Calculated properties

crystal; space group; system; theory; remark; result; experiment
NpNi; Fd-3m; spin-paired calculation; DFT-r2SCAN; -; "ρ 17.45 g/cm³; energy of cohesion 4.64 eV/atom; DOS at the Fermi level 1.356 per eV per atom"; -
BaMnAsH; P4/nmm; -; DFT-r2SCAN; -; volume per atom 22 Å^3/atom; -
Cs2SnI2Br4; I4/mmm; -; DFT-r2SCAN; -; incompressibility 11 GPa; -
Li4Co5O10; C2/m; -; DFT-r2SCAN; the magnetic order is undecided; "largest atomic magnetic moment 0.33 Bohr magnetons; saturation magnetization 0.07 T; absolute DOS spin polarization at E_F 98 %; energy change from FM to the most stable non-FM ordering 1 meV per magnetic atom"; -
rhodochrosite (MnCO3); R-3c; -; DFT-r2SCAN; -; "ρ 3.73 g/cm³; energy of cohesion 5.61 eV/atom"; density 3.691 g/cm³
TlAu2I3; P-421m; -; DFT-HSE06; -; calculated band gap 1.7 eV; -
RuC3O3Br2; C2/m; -; r2SCAN+rVV10; -; magnetic moment 0.0 μ_B/atom; -
Ca2Y2SiS3; Pmmn; -; DFT-r2SCAN; -; volume per atom 24 Å^3/atom; -
NaMn2CrO6; P63/mcm; -; r2SCAN+U; the magnetic order is undecided; "largest atomic magnetic moment 2.75 Bohr magnetons; saturation magnetization 0.84 T; energy change from FM to the most stable non-FM ordering 0.0 meV per magnetic atom"; -
Ta2O5; I4_1/amd; temperature: 1200; PET-MAD corrected by r2SCAN, by classical dynamics at 300 K; -; linear thermal expansion coefficient at 300 K from molecular dynamics with a DFT-corrected potential 1.3 10⁻⁶/K; -
Rb2TiMoF6; Fm-3m; -; DFT-PBE; -; volume per atom 16 Å^3/atom; -
Cs5AuP2; P63/mmc; -; r2SCAN+rVV10; -; ΔE_f -0.5 eV/atom; -
Rb3DyF6; Fm-3m; -; DFT-r2SCAN; -; "ρ 4.04 g/cm³; E_compound − E_competing phases 57 meV/atom"; -
RbTlNi4S4; P4/mmm; -; r2SCAN+rVV10; -; ΔE_f -0.6 eV/atom; -
KCuSe; Cmcm; -; r2SCAN+rVV10; -; magnetic moment 0.0 μ_B/atom; -
Mg2ScO2(BO3); P2/m; -; DFT-HSE06; -; calculated band gap 3.4 eV; -